DFT results

RPBE//r²SCAN+rVV10 gives the reaction HF(g) → HF(surface, split or whole) on rearranged form of bare β-Si3N4(0001), after adsorbing 2.7 HF per nm² (1.50 nm² cell) (remark: not checked against measurements; a rebuilt layer, which a real surface needn't reach; its edge-sharing tetrahedra may be unusually reactive) a mean ΔE_rxn from zero up to this coverage of -3.48 eV and a mean reaction energy between 1.3 nm⁻² and this coverage of -3.32 eV. rev-vdW-DF2//r²SCAN+rVV10 predicts that the reaction HCl(g) → HCl(surface, split or whole) on initially bare amorphous HfO2 surface at an adsorbed HCl coverage of 7.5 nm⁻² (surface area of 1.20 nm² per cell) (remark: not checked against measurements; a rebuilt layer, which a real surface needn't reach; one patch of a glass that a learned potential made) has a mean reaction energy between 5.0 nm⁻² and this coverage of -0.68 eV. HSE06//r²SCAN+rVV10 gives the reaction OH(surface) + HF(g) → F(surface) + H2O(g) on hydroxylated monoclinic ZrO2(001), with 7.5 bridging OH per nm², after replacing 5.6 OH per nm² by F (1.07 nm² cell) (remark: not checked against measurements) a mean ΔE_rxn from zero up to this coverage of -0.45 eV and a mean reaction energy between 3.7 nm⁻² and this coverage of -0.38 eV. r²SCAN+rVV10 gives the reaction 1/2 F2(g) → F(surface) on clean ZrN(100) surface after uptake of 28.6 F atoms/nm² (surface area of 0.84 nm² per cell) (remark: not checked against measurements; a rebuilt layer, which a real surface needn't reach; its electronic state is in doubt; the slab may be too thin) a mean ΔE_rxn from zero up to this coverage of -4.33 eV and a mean reaction energy between 19.1 nm⁻² and this coverage of -3.82 eV. r²SCAN+rVV10 predicts that the reaction N(surface) + 1/2 O2(g) → O(surface) + 1/2 N2(g) on initially bare NbN(100), after replacing 10.3 N per nm² by O (0.78 nm² cell) (remark: not checked against measurements; a rebuilt layer, which a real surface needn't reach) has a mean ΔE_rxn from zero up to this coverage of -1.97 eV. rev-vdW-DF2//r²SCAN+rVV10 predicts that the reaction O(g) → O(surface) on initially bare Rh(111), after adsorbing 4.0 O per nm² (0.75 nm² cell) (remark: r2SCAN+rVV10 missed its lab check; r2SCAN+rVV10's magnetism here may be an artefact) has a mean ΔE_rxn from zero up to this coverage of -5.27 eV. RPBE//r²SCAN+rVV10 gives the reaction O(surface) + 2 HF(g) → 2 F(surface) + H2O(g) on rearranged form of fluorinated α-Al2O3(1-102), with terminal F and bridging F, after replacing 3.3 O per nm² by 2 F each (surface area of 1.22 nm² per cell) (remark: not checked against measurements; a rebuilt layer, which a real surface needn't reach) a mean ΔE_rxn from zero up to this coverage of -1.24 eV and a mean reaction energy between 2.5 nm⁻² and this coverage of -1.07 eV. r²SCAN+rVV10 gives the reaction H(g) → H(surface) on initially bare rutile SnO2(110), after adsorbing 4.7 H per nm² (1.29 nm² cell) (remark: not checked against measurements; a rebuilt layer, which a real surface needn't reach; electrons probably enter the slab's conduction band, so it's sensitive to the cell and method; sensitive to the slab's thickness) a mean ΔE_rxn from zero up to this coverage of -3.14 eV. HSE06//r²SCAN+rVV10 predicts that the reaction H(surface) + HBr(g) → Br(surface) + H2(g) on Ge(100)(2×1)-H (one H atop each dimer atom) with 3.1 Br per nm² substituted for H (surface area of 1.28 nm² per cell) (remark: r2SCAN+rVV10 missed its lab check on metals) has a mean ΔE_rxn from zero up to this coverage of -0.66 eV and a mean reaction energy between 1.6 nm⁻² and this coverage of -0.63 eV. RPBE//r²SCAN+rVV10 predicts that the reaction 1/2 S2(g) → S(surface) on initially bare Ir(100), after adsorbing 0.9 S per nm² (1.18 nm² cell) (remark: r2SCAN+rVV10 missed its lab check) has a mean ΔE_rxn from zero up to this coverage of -3.01 eV. r²SCAN+rVV10 gives the reaction O(surface) + 2 HCl(g) → 2 Cl(surface) + H2O(g) on initially clean anatase TiO2(001) after substitution of 5.5 O atoms per nm², each by 2 Cl (surface area of 1.28 nm² per cell) (remark: not checked against measurements; a rebuilt layer, which a real surface needn't reach; the starting surface has a lower form) a mean ΔE_rxn from zero up to this coverage of -1.16 eV and a mean reaction energy between 3.1 nm⁻² and this coverage of -0.36 eV. r²SCAN+rVV10 predicts that the reaction 1/2 N2(g) → N(surface) on N-adsorbed W(110) (θ = 3.5 N/nm², initially adsorbate-free surface) (surface area of 0.85 nm² per cell) (remark: this method missed its lab check) has a mean ΔE_rxn from zero up to this coverage of -2.27 eV and a mean reaction energy between 1.2 nm⁻² and this coverage of -2.33 eV. rev-vdW-DF2//r²SCAN+rVV10 gives the reaction I(g) → I(surface) on I-adsorbed Au(100) (θ = 11.9 I/nm², initially adsorbate-free surface) (surface area of 1.34 nm² per cell) (remark: r2SCAN+rVV10 missed its lab check; a lower structure may exist; a rebuilt layer, which a real surface needn't reach) a mean ΔE_rxn from zero up to this coverage of -1.87 eV. HSE06//r²SCAN+rVV10 gives the reaction 1/2 F2(g) → F(surface) on Si(111), with one F on each top Si atom, after adsorbing 10.4 F per nm² (1.15 nm² cell) (remark: r2SCAN+rVV10 missed its lab check on metals; a rebuilt layer, which a real surface needn't reach) a mean ΔE_rxn from zero up to this coverage of -3.92 eV and a mean reaction energy between 6.9 nm⁻² and this coverage of -4.21 eV. rev-vdW-DF2//r²SCAN+rVV10 gives the reaction N(g) → N(surface) on N-adsorbed Al(100) (θ = 12.6 N/nm², initially adsorbate-free surface) (surface area of 1.27 nm² per cell) (remark: r2SCAN+rVV10 missed its lab check; a rebuilt layer, which a real surface needn't reach) a mean ΔE_rxn from zero up to this coverage of -7.34 eV. r²SCAN+rVV10 predicts that the reaction 1/2 H2(g) → H(surface) on initially bare Mo(100), after adsorbing 1.3 H per nm² (0.79 nm² cell) (remark: this method missed its lab check; r2SCAN+rVV10's magnetism here may be an artefact) has a mean ΔE_rxn from zero up to this coverage of -0.83 eV. r²SCAN+rVV10 predicts that the reaction HCl(g) → Cl(surface) + 1/2 H2(g) on clean GaAs(110) surface after uptake of 3.0 Cl atoms/nm² (surface area of 1.35 nm² per cell) (remark: this method missed its lab check on metals; a rebuilt layer, which a real surface needn't reach) has a mean ΔE_rxn from zero up to this coverage of -1.08 eV. HSE06//r²SCAN+rVV10 gives the reaction H2O(g) → O(surface) + H2(g) on initially bare InP(110), after adsorbing 0.7 O per nm² (1.47 nm² cell) (remark: r2SCAN+rVV10 missed its lab check on metals; this coverage is unstable against its neighbours, or a lower structure was missed) a mean ΔE_rxn from zero up to this coverage of 1.08 eV. r²SCAN+rVV10 gives the reaction HCl(g) → Cl(surface) + 1/2 H2(g) on Cl-adsorbed Ru(10-10) (θ = 6.5 Cl/nm², initially adsorbate-free surface) (surface area of 0.92 nm² per cell) (remark: this method missed its lab check; r2SCAN+rVV10's magnetism here may be an artefact) a mean ΔE_rxn from zero up to this coverage of -1.72 eV. rev-vdW-DF2//r²SCAN+rVV10 gives the reaction OH(surface) + HF(g) → F(surface) + H2O(g) on hydroxylated, reconstructed tetragonal SrTiO3(001) with a SrO termination, twofold Sr-bridging OH and lattice OH, following replacement of 3.3 OH per nm² by F (surface area of 1.21 nm² per cell) (remark: not checked against measurements) a mean ΔE_rxn from zero up to this coverage of -0.73 eV and a mean reaction energy between 1.7 nm⁻² and this coverage of -0.72 eV. rev-vdW-DF2//r²SCAN+rVV10 predicts that the reaction HBr(g) → Br(surface) + 1/2 H2(g) on Br-adsorbed Pd(111) (θ = 11.4 Br/nm², initially adsorbate-free surface) (surface area of 0.79 nm² per cell) (remark: r2SCAN+rVV10 missed its lab check; a rebuilt layer, which a real surface needn't reach; its electronic state is in doubt; r2SCAN+rVV10's magnetism here may be an artefact) has a mean ΔE_rxn from zero up to this coverage of -0.70 eV. r²SCAN+rVV10 predicts that the reaction 1/2 H2(g) → H(surface) on H/Si0.5Ge0.5(100)-p(2×2) (buckled dimers) at 1.6 H nm⁻², from the clean surface (surface area of 1.23 nm² per cell) (remark: this method missed its lab check on metals; one random arrangement of the alloy) has a mean ΔE_rxn from zero up to this coverage of -0.80 eV. RPBE//r²SCAN+rVV10 predicts that the reaction H(g) → H(surface) on initially bare cubic TaN(100), after adsorbing 20.8 H per nm² (0.77 nm² cell) (remark: not checked against measurements; a rebuilt layer, which a real surface needn't reach; r2SCAN+rVV10's magnetism here may be an artefact; the slab may be too thin; the starting surface has a lower form) has a mean ΔE_rxn from zero up to this coverage of -2.61 eV. RPBE//r²SCAN+rVV10 predicts that the reaction H(surface) + HCl(g) → Cl(surface) + H2(g) on 4H-SiC(0001)–H (one H per topmost Si) after Cl substitution at 3.1 sites per nm² (surface area of 0.98 nm² per cell) (remark: r2SCAN+rVV10 missed its lab check on metals; on the hexagonally stacked one of this polytype's two terraces) has a mean ΔE_rxn from zero up to this coverage of -0.61 eV and a mean reaction energy between 1.0 nm⁻² and this coverage of -0.60 eV. r²SCAN+rVV10 gives the reaction HCl(g) → HCl(surface, split or whole) on reconstructed NH2-bearing α-cristobalite SiO2(101) carrying 1.2 adsorbed HCl per nm² (surface area of 1.63 nm² per cell) (remark: not checked against measurements; the surface is metastable, as it has a lower form) a mean ΔE_rxn from zero up to this coverage of -0.94 eV and a mean reaction energy between 0.6 nm⁻² and this coverage of -1.18 eV. rev-vdW-DF2//r²SCAN+rVV10 gives the reaction O(surface) + 2 HF(g) → 2 F(surface) + H2O(g) on rearranged form of fluorinated hexagonal La2O3(0001), with F, after replacing 3.3 O per nm² by 2 F each (1.20 nm² cell) (remark: not checked against measurements; a rebuilt layer, which a real surface needn't reach; the slab may be too thin) a mean ΔE_rxn from zero up to this coverage of -2.12 eV and a mean reaction energy between 2.5 nm⁻² and this coverage of -2.35 eV. HSE06//r²SCAN+rVV10 predicts that the reaction HCl(g) → HCl(surface, split or whole) on m-WO3(001), initially bare, θ(HCl) = 1.8 nm⁻² (surface area of 1.08 nm² per cell) (remark: not checked against measurements) has a mean ΔE_rxn from zero up to this coverage of -0.44 eV and a mean reaction energy between 0.9 nm⁻² and this coverage of -0.65 eV. RPBE//r²SCAN+rVV10 gives the reaction H(surface) + HF(g) → F(surface) + H2(g) on diamond(100)-(2×1), with one H on each dimer atom, after replacing 15.8 H per nm² by F (surface area of 1.01 nm² per cell) (remark: r2SCAN+rVV10 missed its lab check on metals) a mean ΔE_rxn from zero up to this coverage of 1.24 eV and a mean reaction energy between 11.9 nm⁻² and this coverage of 1.64 eV. RPBE//r²SCAN+rVV10 gives the reaction O(g) → O(surface) on O-covered (7.7 per nm²) rearranged C54-TiSi2(001), starting from the bare surface (surface area of 1.57 nm² per cell) (remark: not checked against measurements; a rebuilt layer, which a real surface needn't reach) a mean ΔE_rxn from zero up to this coverage of -6.43 eV. RPBE//r²SCAN+rVV10 gives the reaction Cl(g) → Cl(surface) on initially adsorbate-free CoSi2(111) with an outermost Si-Co-Si trilayer, bearing 3.6 adsorbed Cl atoms per nm² (surface area of 1.10 nm² per cell) (remark: not checked against measurements) a mean ΔE_rxn from zero up to this coverage of -2.84 eV. rev-vdW-DF2//r²SCAN+rVV10 predicts that the reaction HF(g) → HF(surface, split or whole) on GaN(0001) with 75% of the surface Ga atoms terminated by NH2 and 25% by NH3, after adsorption of 1.9 HF/nm² (surface area of 1.05 nm² per cell) (remark: not checked against measurements; the polar slab has an unscreened field) has a mean ΔE_rxn from zero up to this coverage of -1.44 eV and a mean reaction energy between 1.0 nm⁻² and this coverage of -1.33 eV. rev-vdW-DF2//r²SCAN+rVV10 gives the reaction O(surface) + Br2(g) → 2 Br(surface) + 1/2 O2(g) on initially bare rutile-phase GeO2(110) with O replaced by Br (2 Br per O) at an areal density of 1.9 O nm⁻² (surface area of 1.07 nm² per cell) (remark: not checked against measurements; sensitive to the slab's thickness) a mean ΔE_rxn from zero up to this coverage of 0.39 eV.